Computed values

| formula | symmetry | system | functional | remark | result |
|---|---|---|---|---|---|
| Hf2Co4Ga3 | C2/m | (001) surface, 7.8 Å film | PBEsol | - | density of states within about 0.2 eV of the Fermi level 0.728 states/eV per atom; largest spin moment on one atom 0.000 μB |
| In2 Rh2 Sn1 | - | film, in (10-10) orientation,, about 8 Å thick (on the ordered crystal's own axes), with Pb for the outermost In | optB88-vdW | - | density of states within about 0.2 eV of the Fermi level 0.513 states/eV per atom |
| Au1 Fe1 Pt2 (11-20) | R-3m | 6.9 Å film | r2SCAN | - | density of states within about 0.2 eV of the Fermi level 0.580 states/eV per atom; spin polarisation near the Fermi level -30.33 %; largest spin moment on one atom 3.448 μB |
| Ge1 Hf2 (101) | I4/mcm | 8.2 Å film | HSE06 | - | density of states within about 0.2 eV of the Fermi level 0.388 states/eV per atom |
| Ba1 Ga1 Pt1 (100) | P4/nmm | 4.6 Å film | HSE06 | doubtful | density of states within about 0.2 eV of the Fermi level 0.576 states/eV per atom |
| Fe3 Ga2 | R-3m | - | HSE06 | doubtful: the cells may be in different spin or electronic states, so their differences needn't come from the stated change | density of states within about 0.2 eV of the Fermi level 0.267 states/eV per atom; spin polarisation near the Fermi level -30.44 %; largest spin moment on one atom 2.900 μB |
| Bi2 Cu1 Ti4 (101) | I4/mcm | 10.9 Å film | r2SCAN+SOC | - | density of states within about 0.2 eV of the Fermi level 1.209 states/eV per atom |
| Ti3SnC | P4/mbm | - | r2SCAN | - | density of states within about 0.2 eV of the Fermi level 0.891 states/eV per atom |
| Mo2 Ta2 W1 (010) | Fmm2 | 9.1 Å film | MS0 | - | density of states within about 0.2 eV of the Fermi level 0.731 states/eV per atom |
| Cu1 Pt1 Sb1 (001) | Cmce | 6.4 Å film | HISS | - | density of states within about 0.2 eV of the Fermi level 0.368 states/eV per atom |
| Heusler TaNi$_2$Al (110) | - | 10.5 Å film | HSEsol+SOC | - | density of states within about 0.2 eV of the Fermi level 0.348 states/eV per atom |
| Fe1 Ge1 Y1 (100) | I4/mmm | 8.0 Å film | LDA | - | density of states within about 0.2 eV of the Fermi level 0.955 states/eV per atom; spin polarisation near the Fermi level -35.57 %; largest spin moment on one atom 1.417 μB |
| Co1 Ir1 | R-3m | - | HSE06 | doubtful: the cells may be in different spin or electronic states, so their differences needn't come from the stated change | density of states within about 0.2 eV of the Fermi level 0.675 states/eV per atom; spin polarisation near the Fermi level -21.70 %; largest spin moment on one atom 2.159 μB |
| auricupride (AuCu$_3$) | - | (311) face, 4.5 Å film | LDA | - | density of states within about 0.2 eV of the Fermi level 0.327 states/eV per atom |
| Ga3 Nb1 Ti4 (100) | I4/mmm | 10.9 Å film | r2SCAN | - | density of states within about 0.2 eV of the Fermi level 0.779 states/eV per atom |
| Au4 Si1 (110) | C222$_1$ | 14.0 Å film | LDA | doubtful | density of states within about 0.2 eV of the Fermi level 0.165 states/eV per atom |
| As2 Cu1 Yb1 (100) | P4/nmm | 5.8 Å film | r2SCAN+SOC | - | density of states within about 0.2 eV of the Fermi level 2.339 states/eV per atom |
| Au1 Pt1 Rh1 Ti1 (100) | I-4m2 | 11.9 Å film | PBEsol | - | density of states within about 0.2 eV of the Fermi level 0.705 states/eV per atom |
| Heusler ScCu$_2$Ga (110) | Fm-3m | 4.3 Å film | HSE06 | - | density of states within about 0.2 eV of the Fermi level 0.319 states/eV per atom |
| Ir3 Ti1 (10-11) | P6$_3$/mmc | 9.6 Å film | r2SCAN+SOC | - | density of states within about 0.2 eV of the Fermi level 0.771 states/eV per atom |
| C2 N1 Y6 (010) | C2/m | 5.3 Å film | r2SCAN | - | density of states within about 0.2 eV of the Fermi level 0.982 states/eV per atom |
| Fe1 Ga1 Mn2 (110) | Fm-3m | 8.2 Å film | SOGGA | - | density of states within about 0.2 eV of the Fermi level 1.141 states/eV per atom; spin polarisation near the Fermi level 19.26 %; largest spin moment on one atom 3.196 μB |
| Cu2 Hf1 Sc3 (110) | P4mm | 6.7 Å film | PBEsol | - | density of states within about 0.2 eV of the Fermi level 1.381 states/eV per atom; largest spin moment on one atom 0.000 μB |
| Ag5 Pt2 | C2/m | - | WC | - | density of states within about 0.2 eV of the Fermi level 0.338 states/eV per atom |